Computed values

compound  space group  case  method  remark  result
gaseous GeH2(NH2)  -  name: amidodihydridogermanium  binary-encounter-Bethe (BEB) theory on Hartree-Fock orbitals with an ωB97M-V threshold  not checked against measurements  total electron-impact ionization cross section at 8 eV 0.0337 Å²; total electron-impact ionization cross section at 10 eV 0.360 Å²; total electron-impact ionization cross section at 12 eV 0.704 Å²; total electron-impact ionization cross section at 15 eV 1.61 Å²; total electron-impact ionization cross section at 20 eV 3.18 Å²; total electron-impact ionization cross section at 30 eV 5.34 Å²
zinc-blende AlAs  F-43m  Ge on Al's site, charge +1, no free-carrier scattering, 1e20 defects/cm³  HSE06 (partly with r2SCAN force constants) + T-matrix and Boltzmann transport  the same calculation in r2SCAN missed its lab check on dopants that give free carriers; the defect's scattering is probably a little low  average inverse phonon lifetime due to defects at 0.5 THz 0.0070 ns⁻¹; average inverse phonon lifetime due to defects at 1 THz 0.13 ns⁻¹; average inverse phonon lifetime due to defects at 1.5 THz 0.81 ns⁻¹; average inverse phonon lifetime due to defects at 2 THz 3.8 ns⁻¹; average inverse phonon lifetime due to defects at 3 THz 26 ns⁻¹; average inverse phonon lifetime due to defects at 4 THz 16 ns⁻¹
amorphous indium zinc oxide with an atomic In:Zn ratio of 1:1  -  36 Zn atoms, melt-quench model no. 3, without defects  r²SCAN  not checked against measurements; a learned potential made the glass  site-to-site standard deviation of the initial-state zinc 1s core-level shift 0.32 eV; most negative Zn 1s core-level binding-energy shift from the average (initial-state approximation) -0.65 eV; largest upward shift of the Zn 1s core-level binding energy from its site-averaged value (initial-state model) 0.85 eV
wurtzite-structure AlN with 6.25% anion-site occupancy by oxygen and 2.08% charge-compensating metal-site vacancies  -  -2% biaxially strained (0001) film, modeled with a cell of Al47N45O3  r2SCAN+rVV10  -  ρ 3.351 g/cc; effective polar phonon frequency perpendicular to c 710 cm⁻¹; effective polar optical phonon frequency parallel to the c axis 633 cm⁻¹
clean TiN(100)  -  MoCl5 adsorbed on a full inhibitor layer of 1,3-dimethylimidazol-2-ylidene (bound by IMe → C5H7N2* + ½ H2; 3.4 per nm²), less one molecule per cell,, lateral cell area: 1.78 nm²  r2SCAN+rVV10  not checked against measurements; its electronic state is in doubt  energy of molecular adsorption, with negative values meaning bound -5.93 eV
an α-In2Se3-type monolayer of Ga2Se3  -  at +1% biaxial strain, uniform polarization reversal at fixed lattice  GGA-PBEsol  not checked against measurements  switching barrier 69.97 meV per 5-atom cell
adlayer of Cp on Si-terminated hexagonal MoSi2(10-11)  -  simulation cell of 1.07 nm² in the surface plane  optB88-vdW//rev-vdW-DF2  not checked against measurements; the surface itself rearranges  ΔEf per adsorbate at 4.7 nm^-2 vs. CH4(g) and H2(g), mean 5.81 eV
O3/monolayer MoS2, freestanding  -  adsorbed as the whole molecule, 0.72 per square nanometre  r2SCAN+rVV10  at best metastable, as a reacted form is lower in r2SCAN+rVV10  shortest nonbonded O···S distance between adsorbate O and surface S 2.98 Å; largest O-O bond length change upon adsorption 0.010 Å